First-principles data

With r²SCAN, we obtain for monoclinic BaCuZnP2 in C2/m a nearest-neighbour Cu–P distance of 2.36 Å, a nearest-neighbour Zn–P distance of 2.40 Å and a nearest-neighbour Ba–P distance of 3.21 Å.

Calculations on tetragonal ZrSnPo in P4/nmm with r2SCAN+rVV10 yield a nearest-neighbour Sn–Sn distance of 2.93 Å, a nearest-neighbour Zr–Sn distance of 3.08 Å and a nearest-neighbour Zr–Po distance of 3.13 Å.

Calculations on orthorhombic K2VCl6 in Immm with r2SCAN+U+rVV10 yield a nearest-neighbour V–Cl distance of 2.30 Å and a nearest-neighbour K–Cl distance of 3.36 Å.

Calculations on SrCaCuSb2 in Cmc21 with r2SCAN+rVV10 yield a nearest-neighbour Cu–Sb distance of 2.65 Å, a nearest-neighbour Ca–Cu distance of 3.06 Å and a nearest-neighbour Sr–Sb distance of 3.29 Å.

With r²SCAN, we obtain for hexagonal Zr6NiS2 in P-62m a nearest-neighbour Zr–Ni distance of 2.57 Å and a nearest-neighbour Zr–S distance of 2.78 Å.

Calculations on monoclinic La4Ge5Si2 in P2/m with r²SCAN yield a nearest-neighbour Si–Si distance of 2.37 Å, a nearest-neighbour Ge–Si distance of 2.47 Å, a nearest-neighbour Ge–Ge distance of 2.60 Å and a nearest-neighbour La–Ge distance of 3.14 Å.

With r²SCAN, we obtain for tetragonal VPd15Sn4 in P4/mmm a nearest-neighbour Pd–Pd distance of 2.73 Å, a nearest-neighbour V–Pd distance of 2.73 Å and a nearest-neighbour Pd–Sn distance of 2.81 Å.

Calculations on monoclinic La8CoRh2Ir in P2/m with r²SCAN yield a nearest-neighbour La–Co distance of 2.72 Å, a nearest-neighbour La–Rh distance of 2.84 Å and a nearest-neighbour La–Ir distance of 2.85 Å.

Calculations on rhombohedral Sr2Au3 in R-3m with r²SCAN yield a nearest-neighbour Au–Au distance of 2.74 Å and a nearest-neighbour Sr–Au distance of 3.23 Å.

Calculations on triclinic C13H11CuN3O6 in P-1 with r2SCAN+rVV10 yield a nearest-neighbour O–H distance of 0.98 Å, a nearest-neighbour C–H distance of 1.08 Å, a nearest-neighbour C–O distance of 1.23 Å, a nearest-neighbour C–N distance of 1.29 Å, a nearest-neighbour C–C distance of 1.38 Å and a nearest-neighbour Cu–N distance of 1.89 Å.

Calculations on orthorhombic Ti3Mo13 in Amm2 with r²SCAN yield a nearest-neighbour Mo–Mo distance of 2.68 Å and a nearest-neighbour Ti–Mo distance of 2.72 Å.

With r2SCAN+U, we obtain for triclinic RbNp3O9 in P1 a nearest-neighbour Np–O distance of 1.91 Å and a nearest-neighbour Rb–O distance of 3.10 Å.

Calculations on YTaC2 in R-3m with r²SCAN yield a nearest-neighbour Ta–C distance of 2.26 Å and a nearest-neighbour Y–C distance of 2.48 Å.

With r2SCAN+rVV10, we obtain for C16H12N6O6 in P21/c a nearest-neighbour H–O distance of 0.98 Å, a nearest-neighbour C–H distance of 1.08 Å, a nearest-neighbour H–N distance of 1.09 Å, a nearest-neighbour C–N distance of 1.16 Å, a nearest-neighbour C–O distance of 1.23 Å and a nearest-neighbour C–C distance of 1.38 Å.

With r²SCAN, we obtain for orthorhombic Sc8PtAl2 in Immm a nearest-neighbour Sc–Pt distance of 2.65 Å, a nearest-neighbour Sc–Al distance of 2.99 Å and a nearest-neighbour Sc–Sc distance of 3.05 Å.

With r²SCAN, we obtain for orthorhombic La5IrGa2 in Pbam a nearest-neighbour La–Ir distance of 2.77 Å and a nearest-neighbour La–Ga distance of 3.21 Å.